Calculated properties

[HSE06 (partly with r2SCAN force constants) + T-matrix and Boltzmann transport] 4H-silicon carbide, W_{Si}, 4H, Si(k) site, q = +2, free-carrier scattering neglected, directionally averaged (remark: the same calculation in r2SCAN missed its lab check on dopants that give free carriers; the defect's scattering is probably a little low; from a small supercell, whose images affect the defect strongly): threshold defect concentration (10% decrease in lattice thermal conductivity κ_lat, 300 K) = 7.1e+17 cm⁻³, threshold defect concentration (50% decrease in lattice thermal conductivity κ_lat, 300 K) = 2.3e+19 cm⁻³